Calculated properties

Compound	System	Functional	Remark	Apparent barrier (transition state vs. separated reactants) [eV]	Activation barrier from the adsorbed state [eV]	Inhibitor-induced shift in transition-state energy (inhibited minus uninhibited surface, each at its best site) [eV]
bare Cu(111)	reaction Si(OH)(OtBu)3 → C12H27O4Si* + H* (by O-H scission; Si(OH)(OtBu)3 = tris(tert-butoxy)(hydroxy)silane) at a full inhibitor layer of butanethiol (bound by BuSH → C4H9S* + ½ H2; 6.1 per nm²), less one molecule per cell,, 1.48 nm² cell	optB88-vdW//r²SCAN+rVV10	not checked against measurements; a surface atom is drawn up, over an unknown barrier; from a constrained structure, not a true saddle; the inhibitors move aside, over an unknown barrier	2.01	2.90	2.22